Relaxed structures from a DFT study of AlHCl adsorbed on Al/Ru-terminated RuAl(110)

They can include metastable forms and reference structures, such as a clean host or a free molecule. Learned potentials proposed many of the starting structures, and made any amorphous part.

A slab (Al33ClHRu32), relaxed in rev-vdW-DF2 with the first 32 atoms held:
67
Lattice="10.3674 0 0 -3.4558 9.7744 0 0 0 22.5" pbc="T T F"
Ru 0.864 1.222 6
Al 3.456 1.222 6
Ru 6.048 1.222 6
Al 8.639 1.222 6
Al 0 3.665 6
Ru 2.592 3.665 6
Al 5.184 3.665 6
Ru 7.776 3.665 6
Ru -0.864 6.109 6
Al 1.728 6.109 6
Ru 4.32 6.109 6
Al 6.912 6.109 6
Al -1.728 8.553 6
Ru 0.864 8.553 6
Al 3.456 8.553 6
Ru 6.048 8.553 6
Al 0 0 8.116
Ru 2.592 0 8.116
Al 5.184 0 8.116
Ru 7.776 0 8.116
Ru -0.864 2.444 8.116
Al 1.728 2.444 8.116
Ru 4.32 2.444 8.116
Al 6.912 2.444 8.116
Al -1.728 4.887 8.116
Ru 0.864 4.887 8.116
Al 3.456 4.887 8.116
Ru 6.048 4.887 8.116
Ru -2.592 7.331 8.116
Al 0 7.331 8.116
Ru 2.592 7.331 8.116
Al 5.184 7.331 8.116
Ru 0.871 1.223 10.212
Al 3.463 1.216 10.217
Ru 6.057 1.22 10.222
Al 8.646 1.231 10.247
Al 0.005 3.673 10.175
Ru 2.593 3.66 10.21
Al 5.181 3.668 10.204
Ru 7.774 3.672 10.212
Ru -0.87 6.109 10.21
Al 1.722 6.101 10.217
Ru 4.311 6.109 10.212
Al 6.903 6.114 10.217
Ru 0.867 8.545 10.212
Al 3.453 8.548 10.211
Al -1.724 8.551 10.204
Ru 6.043 8.561 10.222
Al -0.004 0.02 12.306
Al 6.932 2.447 12.306
Ru 4.328 2.464 12.293
Ru 0.823 4.829 12.293
Al 3.416 4.893 12.344
Ru 6.013 4.881 12.299
Ru -2.575 7.346 12.293
Al 0.018 7.295 12.344
Ru 2.581 7.316 12.296
Ru -0.859 9.74 12.299
Al 5.171 0.011 12.354
Al 1.763 2.408 12.354
Ru -0.818 2.509 12.352
Al 8.594 4.909 12.354
Al 5.198 7.323 12.354
Ru 4.278 9.715 12.427
H 4.046 9.384 14.046
Al 8.644 1.229 14.256
Cl 8.769 1.406 16.349

A slab (Al33ClHRu32), relaxed in rev-vdW-DF2 with the first 32 atoms held:
67
Lattice="10.3674 0 0 -3.4558 9.7744 0 0 0 22.5" pbc="T T F"
Ru 0.864 1.222 6
Al 3.456 1.222 6
Ru 6.048 1.222 6
Al 8.639 1.222 6
Al 0 3.665 6
Ru 2.592 3.665 6
Al 5.184 3.665 6
Ru 7.776 3.665 6
Ru -0.864 6.109 6
Al 1.728 6.109 6
Ru 4.32 6.109 6
Al 6.912 6.109 6
Al -1.728 8.553 6
Ru 0.864 8.553 6
Al 3.456 8.553 6
Ru 6.048 8.553 6
Al 0 0 8.116
Ru 2.592 0 8.116
Al 5.184 0 8.116
Ru 7.776 0 8.116
Ru -0.864 2.444 8.116
Al 1.728 2.444 8.116
Ru 4.32 2.444 8.116
Al 6.912 2.444 8.116
Al -1.728 4.887 8.116
Ru 0.864 4.887 8.116
Al 3.456 4.887 8.116
Ru 6.048 4.887 8.116
Ru -2.592 7.331 8.116
Al 0 7.331 8.116
Ru 2.592 7.331 8.116
Al 5.184 7.331 8.116
Al 3.473 1.21 10.206
Ru 6.07 1.206 10.223
Al 8.649 1.212 10.243
Ru 0.881 1.253 10.173
Al 0.004 3.682 10.204
Ru 2.601 3.659 10.205
Al 5.2 3.653 10.206
Ru 7.786 3.659 10.225
Ru -0.876 6.118 10.209
Al 1.713 6.1 10.204
Ru 4.295 6.083 10.173
Al 6.902 6.102 10.24
Ru 0.873 8.545 10.225
Al 3.469 8.547 10.243
Ru 6.055 8.548 10.219
Al -1.725 8.564 10.24
Al 0.094 0.149 12.227
Al 5.074 7.192 12.227
Ru 2.656 0.027 12.319
Ru 4.344 2.428 12.287
Ru -0.847 2.539 12.302
Al 1.75 2.462 12.331
Ru 6.043 4.818 12.319
Ru 0.84 4.904 12.304
Al 3.445 4.861 12.331
Al 8.593 4.974 12.346
Al -0.097 7.345 12.347
Ru 2.508 7.284 12.302
Al 6.954 2.371 12.375
Ru 7.627 7.436 12.405
Al 1.81 9.759 12.375
Ru 4.414 9.708 12.491
Al 5.953 8.619 14.217
H 4.383 9.727 14.176
Cl 6.234 8.419 16.294
